La-substituted wurtzite Al0.75Sc0.25N (8.33% cation-site substitution), (0001) film, -1% biaxial strain, one Al32Sc12La4N48 SQS, lowest-barrier unconstrained switching path found, 48 f.u. | GGA-PBEsol (remark: not checked against measurements) | energy barrier for polarization reversal: 55.8 meV per formula unit
Ni-doped polar orthorhombic HfO2 (Pca2₁) with Ni on 3.12% of cation sites and charge-compensating vacancies on 1.56% of O sites, stress-free, one SQS (Hf31NiO63), homogeneous switching, polar layers become spacers and spacers become polar | HSE06 on r²SCAN+rVV10 geometries (remark: not checked against measurements; may be too low, as this method's own top may lie elsewhere; another path to the same state is lower) | energy barrier for polarization reversal: 57.2 meV per formula unit
Y-substituted wurtzite Al0.83Sc0.17N (16.7% cation-site substitution), 0 GPa, one Al32Sc8Y8N48 quasirandom supercell, spatially uniform +P to −P switching through P6_3/mmc | r²SCAN+rVV10 (remark: not checked against measurements) | energy barrier for polarization reversal: 149.7 meV per formula unit | ΔE(reversed − initial), same dopant site occupancy: -11.3 meV per formula unit
Al-doped polar orthorhombic ZrO2 (Pca2₁) with Al on 6.25% of cation sites and charge-compensating vacancies on 1.56% of O sites, (001) film, +1% biaxial strain, one Zr30Al2O63 SQS, lowest-barrier unconstrained switching path found, 32 f.u. | HSE06 on r²SCAN+rVV10 geometries (remark: not checked against measurements; the path passes a structure below both polar states) | energy barrier for polarization reversal: 10.1 meV per formula unit
La-substituted wurtzite GaN (8.33% cation-site substitution), ε = +3% (biaxial), (0001) film, Ga44La4N48 SQS supercell, collective wurtzite-to-wurtzite inversion via the layered-hexagonal geometry | GGA-PBEsol (remark: not checked against measurements) | energy barrier for polarization reversal: 367.5 meV per formula unit | ΔE(reversed − initial), same dopant site occupancy: 1.2 meV per formula unit | Ps along c (ΔP/2): 114.7 μC cm⁻²
wurtzite AlN with Gd on 8.33% of the cation sites, stress-free, one quasi-random Al44Gd4N48 cell, lowest unconstrained path found for polarization reversal in 48 formula units | r²SCAN (remark: not checked against measurements) | energy barrier for polarization reversal: 68.2 meV per formula unit
Y-substituted wurtzite Al0.67Sc0.33N (4.17% cation-site substitution), stress-free, one Al30Sc16Y2N48 SQS, most favourable unconstrained ferroelectric reversal path identified in a cell of 48 f.u. | r²SCAN (remark: not checked against measurements) | energy barrier for polarization reversal: 60.3 meV per formula unit
polar orthorhombic (Pca21) Hf0.5Zr0.5O2 with uncompensated vacancies on 1.56% of the O sites, (001) film at -2% biaxial strain, one quasi-random Hf16Zr16O63 cell, uniform polarization reversal with the polar and spacer layers swapping roles | r²SCAN (remark: not checked against measurements) | energy barrier for polarization reversal: 62.1 meV per formula unit | ΔE(reversed − initial), same dopant site occupancy: 6.4 meV per formula unit | Ps along c (ΔP/2): 58.9 μC cm⁻²
polar orthorhombic (Pca21) Hf0.5Zr0.5O2 with Lu on 12.5% of the cation sites and Nb on 12.5% of the cation sites, stress-free, one quasi-random Hf12Zr12Lu4Nb4O64 cell, lowest unconstrained path found for polarization reversal in 32 formula units | r²SCAN (remark: not checked against measurements) | energy barrier for polarization reversal: 29.1 meV per formula unit
polar orthorhombic (Pca21) Hf0.5Zr0.5O2 with Mg on 3.12% of the cation sites and compensating vacancies on 1.56% of the O sites, (001) film at -1% biaxial strain, one quasi-random Zr16Hf15MgO63 cell, uniform polarization reversal with oxygen crossing the cation planes, through Pbcm | r²SCAN+rVV10 (remark: not checked against measurements) | energy barrier for polarization reversal: 142.4 meV per formula unit | ΔE(reversed − initial), same dopant site occupancy: 0.7 meV per formula unit | Ps along c (ΔP/2): 65.6 μC cm⁻²
polar orthorhombic (Pca21) HfO2 with Co on 3.12% of the cation sites and compensating vacancies on 1.56% of the O sites, stress-free, one quasi-random Hf31CoO63 cell, uniform polarization reversal with oxygen crossing the cation planes, through Pbcm | r²SCAN+rVV10 (remark: not checked against measurements) | energy barrier for polarization reversal: 159.0 meV per formula unit | ΔE(reversed − initial), same dopant site occupancy: 0.0 meV per formula unit | Ps along c (ΔP/2): 66.8 μC cm⁻²
Y-substituted wurtzite GaN (8.33% cation-site substitution), (0001) film, -1% biaxial strain, one Ga44Y4N48 SQS, lowest-barrier unconstrained switching path found, 48 f.u. | r²SCAN+rVV10 (remark: not checked against measurements) | energy barrier for polarization reversal: 104.4 meV per formula unit
polar o-phase of HfO2 (Pca2₁), (001)-oriented layer strained biaxially by -1%, whole-crystal polarization flip where former spacer layers turn polar and former polar layers turn into spacers | RPA@r²SCAN on r²SCAN+rVV10 geometries (remark: not checked against measurements) | energy barrier for polarization reversal: 86.6 meV per formula unit
Gd-doped polar orthorhombic ZrO2 (Pca2₁) with Gd on 6.25% of cation sites and charge-compensating vacancies on 1.56% of O sites, uniform cation-plane-crossing switching path through Pbcm (oxygen crosses), (111) film, ε_biax = -2%, one quasirandom Zr30Gd2O63 cell | r²SCAN (remark: not checked against measurements; the polar phase is strongly distorted) | energy barrier for polarization reversal: 153.7 meV per formula unit | ΔE(reversed − initial), same dopant site occupancy: 32.6 meV per formula unit | Ps along c (ΔP/2): 75.1 μC cm⁻²
gadolinium- and germanium-doped Pca2_1 Hf0.5Zr0.5O2 with the two dopants on 6.25% and 3.12% of the cation sites respectively and 1.56% of the O sites vacant for charge compensation, fully relaxed, one Zr15Hf14Gd2GeO63 SQS, uniform switching through the tetragonal P4_2/nmc structure | GGA-PBEsol (remark: not checked against measurements) | energy barrier for polarization reversal: 37.5 meV per formula unit | ΔE(reversed − initial), same dopant site occupancy: 20.7 meV per formula unit | Ps along c (ΔP/2): 46.2 μC cm⁻²
polar Pca2₁ phase of Hf0.5Zr0.5O2 with 6.25 cat.% Ge, (001) film, -3% biaxial strain, one Hf15Zr15Ge2O64 SQS, lowest-barrier unconstrained switching path found, 32 f.u. | r²SCAN (remark: not checked against measurements) | energy barrier for polarization reversal: 21.0 meV per formula unit
Ga-substituted wurtzite Al0.75Sc0.25N (8.33% cation-site substitution), ε = 0% (biaxial), (0001) film, Al32Sc12Ga4N48 SQS supercell, collective wurtzite-to-wurtzite inversion via the layered-hexagonal geometry | HSE06 on r²SCAN+rVV10 geometries (remark: not checked against measurements) | energy barrier for polarization reversal: 306.9 meV per formula unit
In/Ta co-substituted Pca2₁ Hf0.5Zr0.5O2 (In on 6.25% of cation sites, Ta on 6.25% of cation sites), zero stress, single Hf14Zr14In2Ta2O64 SQS, homogeneous polarization switching via Pbcm, O ions crossing the cation planes | r²SCAN (remark: not checked against measurements) | energy barrier for polarization reversal: 156.9 meV per formula unit | ΔE(reversed − initial), same dopant site occupancy: 0.9 meV per formula unit | Ps along c (ΔP/2): 69.2 μC cm⁻²
polar orthorhombic (Pca21) HfO2 with Ti on 6.25% of the cation sites, (001) film at -1% biaxial strain, one quasi-random Hf30Ti2O64 cell, uniform polarization reversal with the polar and spacer layers swapping roles | r²SCAN (remark: not checked against measurements) | energy barrier for polarization reversal: 80.8 meV per formula unit | ΔE(reversed − initial), same dopant site occupancy: 0.0 meV per formula unit | Ps along c (ΔP/2): 55.5 μC cm⁻²
polar orthorhombic (Pca21) ZrO2 with Sc on 6.25% of the cation sites and compensating vacancies on 1.56% of the O sites, (001) film at -1% biaxial strain, one quasi-random Zr30Sc2O63 cell, uniform polarization reversal with the polar and spacer layers swapping roles | GGA-PBEsol (remark: not checked against measurements) | energy barrier for polarization reversal: 36.2 meV per formula unit | ΔE(reversed − initial), same dopant site occupancy: 15.5 meV per formula unit | Ps along c (ΔP/2): 52.7 μC cm⁻²
yttrium- and gadolinium-doped Pca2_1 Hf0.5Zr0.5O2 with the two dopants on 3.12% and 3.12% of the cation sites respectively and 1.56% of the O sites vacant for charge compensation, stress-free, one Hf15Zr15YGdO63 SQS, most favourable unconstrained ferroelectric reversal path identified in a cell of 32 f.u. | HSE06 on r²SCAN+rVV10 geometries (remark: not checked against measurements) | energy barrier for polarization reversal: 40.1 meV per formula unit
Lu/Ta co-substituted Pca2₁ Hf0.5Zr0.5O2 (Lu on 3.12% of cation sites, Ta on 3.12% of cation sites), zero stress, single Hf15Zr15LuTaO64 SQS, homogeneous polarization switching via Pbcm, O ions crossing the cation planes | LDA (remark: not checked against measurements) | energy barrier for polarization reversal: 146.5 meV per formula unit | ΔE(reversed − initial), same dopant site occupancy: 0.4 meV per formula unit | Ps along c (ΔP/2): 66.8 μC cm⁻²
polar orthorhombic (Pca21) HfO2 with Mg on 3.12% of the cation sites and compensating vacancies on 1.56% of the O sites, (111) film at -3% biaxial strain, one quasi-random Hf31MgO63 cell, uniform polarization reversal with oxygen crossing the cation planes, through Pbcm | r²SCAN (remark: not checked against measurements) | energy barrier for polarization reversal: 148.3 meV per formula unit | ΔE(reversed − initial), same dopant site occupancy: 1.2 meV per formula unit | Ps along c (ΔP/2): 66.6 μC cm⁻²
wurtzite GaN with 4.17% Mg and 4.17% Hf on the cation sublattice, stress-free, one Ga44Mg2Hf2N48 SQS, most favourable unconstrained ferroelectric reversal path identified in a cell of 48 f.u. | HSE06 on r²SCAN+rVV10 geometries (remark: not checked against measurements) | energy barrier for polarization reversal: 104.7 meV per formula unit